Compound; System; Theory; Remark; r(Si–N) for the bond formed, product structure [Å]; r(H–N) for the bond formed, product structure [Å]
amorphous Si3N4 with 4.3 NH2 and 4.3 NH per nm²; reaction N-H* + SiH3(NiPr2) → N-SiH2(NiPr2)* + H2 (SiH3(NiPr2) = (diisopropylamino)silane), 1.16 nm² cell; r²SCAN+rVV10; "its edge-sharing tetrahedra may be unusually reactive; one patch of a glass that a learned potential made; the slab has a lower form"; 1.71; 1.01